[r2SCAN+rVV10] amorphous ZnO-WO3-GeO2 (20 mol% WO3 and 12 mol% GeO2, balance ZnO) (remark: a learned potential made the glass): density = 5.87 g/cm³
[r2SCAN+rVV10] amorphous S48Se40As12 (remark: a learned potential made the glass): density = 3.238 g/cm³, Young's modulus = 10.682 GPa, mean coordination = 2.123, mean bond length = 2.250 Å, formation energy = 0.069 eV/atom
[r2SCAN+rVV10] amorphous Zr0.57Mg0.29La0.14OxNy (N/(N+O) = 0.5) (remark: a learned potential made the glass): density = 5.09 g/cm³
[r2SCAN+rVV10] amorphous SiO2-MgO-Al2O3 (28.4 mol% MgO and 5.3 mol% Al2O3, balance SiO2) (remark: a learned potential made the glass): density = 2.571 g/cm³, Young's modulus = 83.137 GPa, mean coordination of the cations = 4.209, mean bond length = 1.757 Å, formation energy = -2.988 eV/atom
[r2SCAN+rVV10] amorphous Hf58Sc23Al19 oxide (remark: a learned potential made the glass): density = 7.26 g/cm³
[r2SCAN+rVV10] amorphous Al2O3-CaO-BaO-SiO2 (37.1 mol% CaO, 11.4 mol% BaO and 8.6 mol% SiO2, balance Al2O3) (remark: a learned potential made the glass): density = 3.240 g/cm³, Young's modulus = 93.629 GPa, mean coordination of the cations = 5.016, mean bond length = 2.107 Å, formation energy = -3.252 eV/atom
[r2SCAN+rVV10] amorphous Al68Mg22Si10 oxide (remark: a learned potential made the glass): density = 3.06 g/cm³
[r2SCAN+rVV10] amorphous Si0.87Al0.13OxNy (N/(N+O) = 0.43) (remark: a learned potential made the glass): density = 2.72 g/cm³
[r2SCAN+rVV10] amorphous Te55Sb34In11 (remark: a learned potential made the glass): density = 5.90 g/cm³
[a learned potential] amorphous Si0.77La0.16Ti0.07OxNy (N/(N+O) = 0.2): density = 3.211 g/cm³, number density = 71.335 atoms/nm³, mean coordination of the cations = 4.506
[r²SCAN] amorphous Fe66W15B10C9 (remark: a learned potential made the glass): density = 9.83 g/cm³
[r2SCAN+rVV10] amorphous Se47Ge33Sb20 (remark: a learned potential made the glass): density = 5.07 g/cm³
[r2SCAN+rVV10] amorphous Si0.91Zr0.09OxNy (N/(N+O) = 0.39) (remark: a learned potential made the glass): density = 2.86 g/cm³
[r2SCAN+rVV10] amorphous Te51Si37In12 (remark: a learned potential made the glass): density = 4.584 g/cm³, Young's modulus = 27.984 GPa, mean coordination = 2.990, mean bond length = 2.583 Å, formation energy = -0.041 eV/atom
[r²SCAN] amorphous Ni83N17 (remark: a learned potential made the glass; some cells are partly ordered): density = 8.20 g/cm³
[r2SCAN+rVV10] amorphous Sb38Te23Ge20Se19 (remark: a learned potential made the glass): density = 5.61 g/cm³
[r2SCAN+rVV10] amorphous ZnO-In2O3-Al2O3 (20.5 mol% In2O3 and 11.9 mol% Al2O3, balance ZnO) (remark: a learned potential made the glass): density = 5.597 g/cm³, Young's modulus = 102.119 GPa, mean coordination of the cations = 4.619, mean bond length = 2.015 Å, formation energy = -1.946 eV/atom
[r2SCAN+rVV10] amorphous Ta2O5-Ga2O3-GeO2 (26.1 mol% GeO2 and 14.8 mol% Ga2O3, balance Ta2O5) (remark: a learned potential made the glass): density = 6.667 g/cm³, Young's modulus = 85.274 GPa, mean coordination of the cations = 5.163, mean bond length = 1.918 Å, formation energy = -2.696 eV/atom
[r²SCAN] amorphous Fe60B20P12Co8 (remark: a learned potential made the glass): density = 7.05 g/cm³
[r2SCAN+rVV10] amorphous HfO2-Y2O3-Al2O3-La2O3 (13.5 mol% Y2O3, 11.5 mol% Al2O3 and 10.1 mol% La2O3, balance HfO2) (remark: a learned potential made the glass): density = 7.30 g/cm³
[r2SCAN+rVV10] amorphous Si86Ca8B6 oxynitride with 79% N (remark: a learned potential made the glass): density = 2.886 g/cm³, Young's modulus = 194.948 GPa, mean coordination of the cations = 4.115, mean bond length = 1.806 Å, formation energy = -1.453 eV/atom
[r2SCAN+rVV10] amorphous S53Sb47 (remark: a learned potential made the glass): density = 4.327 g/cm³, Young's modulus = 20.530 GPa, mean coordination = 2.547, mean bond length = 2.548 Å, formation energy = -0.156 eV/atom
[r2SCAN+rVV10] amorphous Ta2O5-ZrO2-HfO2 (28.6 mol% HfO2 and 24.2 mol% Ta2O5, balance ZrO2) (remark: a learned potential made the glass): density = 7.32 g/cm³
[r2SCAN+rVV10] amorphous HfO2-ZrO2-Al2O3 (37.4 mol% ZrO2 and 17 mol% Al2O3, balance HfO2) (remark: a learned potential made the glass): density = 6.565 g/cm³, Young's modulus = 136.523 GPa, mean coordination of the cations = 5.826, mean bond length = 2.040 Å, formation energy = -3.566 eV/atom